Calculated properties

According to r2SCAN molecular dynamics, the recoil ejection of Ti(OH) from the surface of hydroxylated anatase TiO2(001), with 4.7 terminal OH per nm² (kick along the outward normal to the group Ti(OH) as a whole, which has 4 Ti-O bonds to the surface and whose Ti lies 2.25 Å below the highest atom, 1.28 nm² cell at 0 K, one trajectory after a recoil of 16.73 eV) has an angle between the TiO(OH) velocity and the surface normal at the moment of escape of 2 degrees, an in-plane COM kinetic energy of the outgoing TiO(OH) as it escapes the surface of 0.00 eV, a kinetic energy of TiO(OH) in its center-of-mass frame as it clears the surface of 0.97 eV, a substrate kinetic energy as TiO(OH) escapes from the surface of 2.12 eV and a largest slab-atom displacement at the moment the ejected TiO(OH) comes clear of 1.88 Å.
At the r2SCAN molecular dynamics level, the recoil ejection of HfBr from the surface of hydroxylated monoclinic HfO2(001), with 7.6 bridging OH per nm², then modified (OH replaced by Br: 3.8 per nm²) (kick along the outward normal to the group HfBr as a whole with ligands that it shared with its neighbours, which has 5 Hf-O and 1 Br-Hf bonds to the surface and whose Hf lies 2.60 Å below the highest atom, 1.06 nm² cell at 0 K, one trajectory after a recoil of 11.91 eV) (remark: may be off, as the trajectory didn't conserve energy well) shows an angle between the HfBrO(OH) velocity and the surface normal at the moment of escape of 50 degrees, an in-plane COM kinetic energy of the outgoing HfBrO(OH) as it escapes the surface of 0.58 eV, a kinetic energy of HfBrO(OH) in its center-of-mass frame as it clears the surface of 0.56 eV, a substrate kinetic energy as HfBrO(OH) escapes from the surface of 3.32 eV and a largest slab-atom displacement at the moment the ejected HfBrO(OH) comes clear of 3.66 Å.
According to r2SCAN molecular dynamics, the recoil ejection of AlF from the surface of AlN (0001) bearing three F atoms for each four Al atoms of the top layer (kick along the outward normal to the group AlF as a whole with ligands that it shared with its neighbours, which has 3 Al-N and 1 F-Al bonds to the surface and whose Al lies 1.81 Å below the highest atom, 1.00 nm² cell at 0 K, one trajectory after a recoil of 13.7 eV) has an angle between the AlF2 velocity and the surface normal at the moment of escape of 45 degrees, an in-plane COM kinetic energy of the outgoing AlF2 as it escapes the surface of 0.54 eV, a kinetic energy of AlF2 in its center-of-mass frame as it clears the surface of 0.42 eV, a substrate kinetic energy as AlF2 escapes from the surface of 1.89 eV and a largest slab-atom displacement at the moment the ejected AlF2 comes clear of 0.89 Å.